DFT results

According to transition-state theory on ωB97M-V//r2SCAN+rVV10, the reaction [C4H9O3P]H* + RuCp2 → [C4H9O3P]Ru(C5H5)* + CpH (RuCp2 = bis(cyclopentadienyl)ruthenium) at a full inhibitor layer of butylphosphonic acid (bound by BuPO3H2 + OH* → PC4H10O3* + H2O; 3.4 per nm²) on amorphous SiO<sub>2</sub> surface with an OH density of 4.1 nm⁻² (cell footprint 1.45 nm², gas pressure set to 10 Pa) (remark: not checked against measurements; one patch of a glass that a learned potential made; the slab has a lower form; with estimated vibrations) has an E<sub>a</sub>(from adsorbed state, 250 °C) in the Arrhenius rate law of 2.67 eV, a base-10 logarithm of the unimolecular rate constant from the adsorbed state in s⁻¹ at 250 °C of -14.2, a log k<sub>b</sub> (base 10, backward reaction, s⁻¹) at 250 °C of 0.7, a −k<sub>B</sub> d ln k<sub>des</sub>/d(1/T) of the gaseous product at 250 °C of 1.04 eV, a 250 °C desorption rate constant of the gaseous product, as log10(k/s⁻¹) of 7.6 and a log10 of the reaction probability per surface collision at 250 °C of -22.7.
According to hybrid DFT (HSE06), isolated cobalt adatom on an unsupported phosphorene monolayer (remark: the same atoms are lower as another defect; such values missed their lab check) has an E(0/+) - E<sub>VBM</sub> of 0.89 eV, an E<sub>CBM</sub> - E(0/+) of 0.71 eV, a (+1/0) transition level referenced to vacuum of -4.57 eV, an E(-/0) - E<sub>VBM</sub> of 1.62 eV, an E<sub>CBM</sub> - E(-/0) of -0.02 eV and a (0/-1) transition level referenced to vacuum of -3.84 eV.